{"compound": "amorphous mixed oxide of indium, gallium and zinc in the atomic proportions 1:3:6", "system": "Ga atom (bonded to 4 O; 3.43 Å from the defect) at an O vacancy (charge 0; the missing O was bonded to 1 Ga and 3 Zn; nearest metals Zn at 1.5 Å, Ga at 2.2 Å, Zn at 2.4 Å, Zn at 2.6 Å and Ga at 3.1 Å)", "method": "LAK on r2SCAN geometries", "remark": "such values missed their lab check; a learned potential made the glass; it may ionize in a larger cell", "nuclear quadrupole coupling constant C_Q of ⁷¹Ga [MHz]": -14.0}
{"compound": "the reaction Sc(Me-amd)Cp2(g) + 4 Al(CH3)3(g) → Al3Sc(s) + AlCp(g) + 19/2 C2H4(g) + 2 HCN(g) + 5 H2(g)", "system": "Me-amd: N,N'-dimethylacetamidinate", "method": "optB88-vdW//rev-vdW-DF2", "remark": "this method missed its lab check, putting depositions too far uphill", "electronic contribution to the reaction energy [eV]": 13.38, "reaction free energy at 200 °C with each gas at 1 bar [eV]": 4.96, "reaction free energy at 300 °C with each gas at 1 bar [eV]": 3.46, "reaction free energy at 400 °C with each gas at 1 bar [eV]": 1.97}